First-principles data

Calculations on SnPb$_{2}$Ge$_{2}$Si in Cm, no. 8 with AM05 (remark: doubtful: it includes the strain energy of another functional's geometry) yield an energy of formation of 0.24 eV/atom.
Calculations on the Ca$_{3}$PdAl$_{3}$Ge$_{2}$ (10$\bar{1}$0) surface in P$\bar{6}$2m, no. 189 (slab thickness = 18.0 Å) with r2SCAN+SOC yield a work function of 2.99 eV.